DFT results

monoclinic CoThI5Br in P2_1 | r2SCAN+U | volumetric mass density: 4.39 g/cc | signed distance to the hull of all other phases (positive above): 18 meV atom⁻¹
tetragonal K2HgSnTe4 in I-42m | DFT-PBE | volumetric mass density: 5.21 g/cc | signed distance to the hull of all other phases (positive above): -4 meV atom⁻¹ | cohesive energy per atom: 2.41 eV per atom
LuAuIn in P-62m, no spin | DFT-r2SCAN | volumetric mass density: 12.37 g/cc | cohesive energy per atom: 4.18 eV per atom | DOS(EF): 0.30 per eV per atom
orthorhombic RhSiAs in Pmn2_1 | r2SCAN+rVV10 | volumetric mass density: 7.14 g/cc | signed distance to the hull of all other phases (positive above): 111 meV atom⁻¹ | cohesive energy per atom: 5.07 eV per atom | DOS(EF): 0.20 per eV per atom